Computed values

Within ωB97M-V/SMD//B3LYP-D4, H2O2-induced Ge–Si bond oxidation with F⁻ participation in aqueous medium for a cluster mimicking SiGe (GeH(OH)2-SiH3) (nonconcerted oxidation, 3 additional explicit H₂O, 1 M preformed etchant complex) (remark: this method missed its lab check) is found to have an electronic energy of the fifth transition state relative to the separated reactants (Ge-O forms, O-O breaks and 2 H transfers) of 16.2 kJ/mol and a relative electronic energy of the product complex (separated reactants set to zero) of -509.4 kJ/mol.